First-principles data

With optB88-vdW//rev-vdW-DF2, we obtain for CH$_{2}$CHCHCH$_{2}$ adsorbed on Rh(100) (1.16 nm² cell) (remark: at best metastable in rev-vdW-DF2; a forced packing, past saturation) an average adsorption energy per adsorbate at a coverage of 4.3 nm⁻² (negative if bound) of -1.45 eV.
With r2SCAN+rVV10//rev-vdW-DF2, we obtain for an adlayer of CH3 on Ir(100) (1.19 nm² cell) an average adsorption energy per adsorbate at a coverage of 0.8 nm⁻² (negative if bound) of -2.32 eV, an average adsorption energy per adsorbate at a coverage of 3.4 nm⁻² (negative if bound) of -2.35 eV, an average adsorption energy per adsorbate at a coverage of 5.0 nm⁻² (negative if bound) of -2.35 eV, an average adsorption energy per adsorbate at a coverage of 6.7 nm⁻² (negative if bound) of -2.36 eV, an average adsorption energy per adsorbate at a coverage of 8.4 nm⁻² (negative if bound) of -2.23 eV and an average adsorption energy per adsorbate at a coverage of 10.1 nm⁻² (negative if bound) of -2.11 eV.
With rev-vdW-DF2, we obtain for NO adlayer on the Si/Ti-terminated Ti$_{5}$Si$_{3}$(0001) surface (1.44 nm² cell) (remark: not checked against measurements; the surface itself rearranges; at best metastable in rev-vdW-DF2; the program warned about an electronic state) an average adsorption energy per adsorbate at a coverage of 8.3 nm⁻² (negative if bound) of -2.84 eV.
Calculations on an adlayer of NO on Al/Ru-terminated RuAl(110) (1.01 nm² cell) with r2SCAN+rVV10//rev-vdW-DF2 (remark: not checked against measurements; the slab's lower magnetic state isn't used) yield an average adsorption energy per adsorbate at a coverage of 1.0 nm⁻² (negative if bound) of -2.87 eV, an average adsorption energy per adsorbate at a coverage of 3.9 nm⁻² (negative if bound) of -3.01 eV, an average adsorption energy per adsorbate at a coverage of 5.9 nm⁻² (negative if bound) of -2.98 eV, an average adsorption energy per adsorbate at a coverage of 7.9 nm⁻² (negative if bound) of -2.96 eV, an average adsorption energy per adsorbate at a coverage of 8.9 nm⁻² (negative if bound) of -2.71 eV and an average adsorption energy per adsorbate at a coverage of 11.8 nm⁻² (negative if bound) of -2.20 eV.
Calculations on an adlayer of AlCl on Al-terminated NiAl(100) (1.0 nm² cell) with rev-vdW-DF2 (remark: not checked against measurements) yield an average adsorption energy per adsorbate at a coverage of 8.0 nm⁻² (negative if bound) of -2.18 eV, an average adsorption energy per adsorbate at a coverage of 9.0 nm⁻² (negative if bound) of -2.11 eV and an average adsorption energy per adsorbate at a coverage of 10.0 nm⁻² (negative if bound) of -1.96 eV.